DFT results

Ca3Pt on amorphous Al2O3 by r²SCAN with HSE06 band edges (remark: a learned potential made the glass; doubtful) → Schottky barrier height for holes 5.09 eV
a-Si₀.₈Sc₀.₂O₁.₃₈N₀.₃₅/4H-SiC interface by r²SCAN with hybrid band edges (remark: a learned potential made the glass) → hole injection barrier 1.91 eV
a-Al₂O₃–IrSr interface by r²SCAN with HSE06 band edges (remark: a learned potential made the glass; doubtful) → Schottky barrier height for holes 5.11 eV
BaOs on amorphous HfSiO4 by r²SCAN with HSE06 band edges (remark: a learned potential made the glass; doubtful) → Schottky barrier height for holes 5.11 eV
a-Al₀.₇Si₀.₃N₁.₁/4H-SiC interface by r²SCAN with hybrid band edges (remark: a learned potential made the glass) → hole injection barrier 0.185 eV
a-SiO₂–Sb interface by r²SCAN with HSE06 band edges (remark: a learned potential made the glass; doubtful) → Schottky barrier height for holes 5.14 eV
a-Al₂O₃–HfSi₃ interface by r²SCAN with HSE06 band edges (remark: a learned potential made the glass; doubtful) → Schottky barrier height for holes 4.35 eV
a-ZrO₂–AuPt interface by r²SCAN with HSE06 band edges (remark: a learned potential made the glass; doubtful) → Schottky barrier height for holes 2.93 eV